LAK run on NbW3 in No. 225 finished: near-Fermi-level density of states (DOS, window half-width ≈ 0.2 eV) = 0.378 states/eV per atom, average electron speed at the Fermi level = 8.124 10⁵ m/s
rev-vdW-DF2 run on In2GaNAs2 in P3m1 finished: calculated bandgap = 0.00 eV
DFT (r2SCAN) run on 4H hexagonal Ag, (0001) plane strained biaxially by +1% finished: near-Fermi-level density of states (DOS, window half-width ≈ 0.2 eV) = 0.267 states/eV per atom, average electron speed at the Fermi level = 14.17 10⁵ m/s, half-trace of the in-plane stress tensor (compression negative) = 1.639 GPa
vdW-DF3-opt1 run on SrCa2SSe2 in Immm finished: bulk modulus = 54 GPa